Computed values

- single Ru adatom on the W_0.75Ni_0.25 top layer of W(110): RPBE (remark: not checked against measurements; the added element's arrangement is assumed) hopping barrier along the easiest diffusion direction 0.903 eV, adatom–substrate atom exchange barrier 1.298 eV
- rutile TiO2 with 1 Sn for Ti in 8 formula units, (110) film clamped to the lattice of IrO2, space group P1, the ideal rutile cell's axes a ≤ b: DFT-LDA (remark: not checked against measurements; undoped rutile TiO2 comes out much too soft; includes local shifts around the defects) mean Ti polar displacement along the a axis 0.023 Å, average b-axis polar displacement of titanium atoms 0.004 Å, average polar displacement of Ti along c 0.075 Å
- clean Si(001)-2×1, reaction GaCH3(g) → GaCH3* (adsorption of a growth species), 2.36 nm² cell: r²SCAN+rVV10 (remark: not checked against measurements) energy of adsorption (negative when energetically favourable) -2.56 eV
- amorphous InGaZnO_x (In/Ga/Zn molar ratio 4/2/3), O atom (neighbours Zn at 2.00 Å (which has 4 O), In at 2.09 Å (5 O), In at 2.20 Å (5 O), In at 2.45 Å (6 O); 2.23 Å from the defect) at an O vacancy (charge +2; the missing O was bonded to 2 In, 1 Ga and 1 Zn; nearest metals Zn at 2.0 Å, In at 2.3 Å, In at 2.4 Å, Ga at 2.5 Å and Ga at 2.7 Å): r2SCAN meta-GGA (remark: not checked against measurements; a learned potential made the glass; without the cell's charged background, about 0.2 eV higher per unit of positive charge; with the core hole its sign may differ) initial-state ΔBE(O 1s) vs. the O mean in the defect-free film 0.41 eV, defect-induced initial-state shift in the O 1s binding energy of the same atom 0.95 eV